DFT-HSE06 run on ordered Mg0.4Cd0.2Zn0.4S [C2] finished: calculated band gap = 3.48 eV
DFT-PBEsol run on MgNb2O4 [Pbcn] finished: shear modulus = 105 GPa, Young's modulus = 260 GPa